{"formula": "ordered Sn₀.₅Si₀.₅S₂", "sg": "#115", "xc": "PBE+D3(BJ)", "remark": "doubtful", "harmonic average of the effective mass of holes over crystal directions [m0]": 1.087}
{"formula": "InAu3O2", "sg": "R-3m", "xc": "SevenNet-0 (machine-learned potential)", "remark": "doubtful: it relaxed to a cell whose proportions differ from the given one's by over 8%", "heat of formation [eV atom⁻¹]": -0.2}